DFT results

HfAuAl [P63/mmc], on the lattice of NbAuAl / HSE12 (remark: without LO-TO splitting) / highest Γ-point phonon frequency: 350 1/cm
ordered AlP0.4As0.6 [I-4m2] / r²SCAN (remark: without LO-TO splitting) / highest Γ-point phonon frequency: 451 1/cm
CuV [P4/mmm], keeping the VPt lattice / PBEsol (remark: without LO-TO splitting) / highest Γ-point phonon frequency: 217 1/cm
CdCl3Rb [P63/mmc] / r²SCAN (remark: without LO-TO splitting) / highest Γ-point phonon frequency: 261 1/cm
AgCd2GaSe4 [I-42m] / PBEsol (remark: without LO-TO splitting) / highest Γ-point phonon frequency: 234 1/cm
Au2C2N2OS [Pm], +3% equibiaxial strain in (001), other strain components zero / PET-OMat-S+D3(BJ) (machine-learned potential) (remark: without LO-TO splitting) / highest Γ-point phonon frequency: 2226 1/cm
CrB-type GeY [Cmcm], +1.2% [010]/[100] shear strain / HSE06 (remark: without LO-TO splitting) / highest Γ-point phonon frequency: 212 1/cm
FLaO3Te [P-1], +1% [100] uniaxial strain, lateral dimensions fixed / PBEsol (remark: without LO-TO splitting) / highest Γ-point phonon frequency: 762 1/cm
Al4NP2Sb [P-4m2] / r²SCAN (remark: without LO-TO splitting) / highest Γ-point phonon frequency: 500 1/cm
FeO6Sr2Y [Fm-3m] / r²SCAN (remark: not the ground state; without LO-TO splitting) / highest Γ-point phonon frequency: 792 1/cm
As3In7P2Sb2 [R3m] / PBEsol (remark: without LO-TO splitting) / highest Γ-point phonon frequency: 303 1/cm
LuInS2 [R3m], on the lattice of LuInSe2 / r²SCAN (remark: without LO-TO splitting) / highest Γ-point phonon frequency: 263 1/cm
ordered Ta0.5Nb0.5Mo2 [P-3m1] / PET-OMat-S (machine-learned potential) (remark: without LO-TO splitting) / highest Γ-point phonon frequency: 249 1/cm
H4Sn [C2/c], P = 1 GPa / PET-OMat-S+D3(BJ) (machine-learned potential) (remark: without LO-TO splitting) / highest Γ-point phonon frequency: 1882 1/cm
Al2HfO6Zn [R3] / r²SCAN (remark: without LO-TO splitting) / highest Γ-point phonon frequency: 716 1/cm
NiSi4TiZr2 [Pm] / PBEsol (remark: without LO-TO splitting) / highest Γ-point phonon frequency: 409 1/cm
CdLaScZn [F-43m] / PBEsol (remark: without LO-TO splitting) / highest Γ-point phonon frequency: 157 1/cm
TeTi5 [Cmmm] / r²SCAN (remark: without LO-TO splitting) / highest Γ-point phonon frequency: 276 1/cm
TaTi3Au2 [Amm2] / HSE06 (remark: without LO-TO splitting) / highest Γ-point phonon frequency: 297 1/cm
CsI2 [C2/m], +2% biaxial strain in the (100) plane, other dimensions held / r²SCAN (remark: without LO-TO splitting) / highest Γ-point phonon frequency: 153 1/cm
Cs3RbTe2 [P-4m2], -1.5% biaxial strain in the (001) plane / HSE06 (remark: without LO-TO splitting) / highest Γ-point phonon frequency: 80 1/cm
WC-type MoN / LDA (remark: without LO-TO splitting) / highest Γ-point phonon frequency: 521 1/cm
GaAlP2 [R-3m], +3% biaxial strain in the (0001) plane / PBEsol (remark: without LO-TO splitting) / highest Γ-point phonon frequency: 448 1/cm
Ruddlesden-Popper Ba2O4Sn [I4/mmm], +1.5% [001]/[100] shear strain / r²SCAN (remark: without LO-TO splitting) / highest Γ-point phonon frequency: 605 1/cm
FeRh2In [P4/mmm], at 9 GPa / PBEsol (remark: without LO-TO splitting) / highest Γ-point phonon frequency: 243 1/cm
HfSiZr [P4/nmm] / PBEsol (remark: without LO-TO splitting) / highest Γ-point phonon frequency: 341 1/cm
Ba2ScZrO6 [Fm-3m] / SevenNet-l3i5 (machine-learned potential) (remark: without LO-TO splitting) / highest Γ-point phonon frequency: 720 1/cm
Ba2O6YZr [C2/m], -1.2% biaxial strain parallel to (001) / PBEsol (remark: without LO-TO splitting) / highest Γ-point phonon frequency: 719 1/cm
WAuNi2 [I-4m2] / r²SCAN (remark: without LO-TO splitting) / highest Γ-point phonon frequency: 249 1/cm
AlHfTi6 [P-6m2], +1% biaxial strain parallel to (0001) / PET-OMat-S (machine-learned potential) (remark: without LO-TO splitting) / highest Γ-point phonon frequency: 256 1/cm
KLiMgTe2 [P3m1] / PET-OMAD-S+D3(BJ) (machine-learned potential) (remark: without LO-TO splitting) / highest Γ-point phonon frequency: 333 1/cm
AgIn2SbTe2 [I-4m2] / PET-OMAD-S (machine-learned potential) (remark: without LO-TO splitting) / highest Γ-point phonon frequency: 178 1/cm